formula  space group  system  theory  result
MgB7  Imma  B 1s core level, reference: ZrB2, in space group 191  r2SCAN  VBM-referenced binding energy (BE) 187.03 eV; ΔBE -0.87 eV; initial-state shift -1.40 eV; core-level shift due to final-state effects 0.53 eV
Ba3Lu4O9  R3  XPS Lu 4d5/2 signal  HSE06  VBM-referenced binding energy (BE) 187.47 eV
HfTi3O8  P-1  XPS Ti 2p signal, reference: titanium, in space group 194  r2SCAN  VBM-referenced binding energy (BE) 455.50 eV; ΔBE 1.70 eV; initial-state shift 0.14 eV; core-level shift due to final-state effects 1.56 eV
orthorhombic BaSiO3  -  XPS Si 2p signal, reference: silicon, in space group 227  r2SCAN  VBM-referenced binding energy (BE) 99.22 eV; ΔBE 0.43 eV; initial-state shift -1.85 eV; core-level shift due to final-state effects 2.29 eV